First-principles data

| Compound | Space group | Functional | ⟨d⟩ from the P site to its 4 NNs [Å] |
|---|---|---|---|
| ordered In0.2Ga0.4Al0.4P | Cm | r²SCAN | 2.405 |
| Ga2AlPTe3 | Cm | r²SCAN | 2.423 |
| ferrous pyrophosphate | C2/m | GGA-PBEsol | 1.543 |
| MnRuP4 | P2/m | GGA-PBEsol | 2.298 |
| InGaAlP3 | Cm | r²SCAN | 2.431 |
| GaAl2As2P | Cm | r²SCAN | 2.382 |
| TaPO | P2_1/c | r²SCAN | 2.575 |
| ordered In0.25Al0.5Ga0.25As0.25P0.75 | Pm | r²SCAN | 2.428 |
| Mg4BiPN6 | Cm | r²SCAN | 1.676 |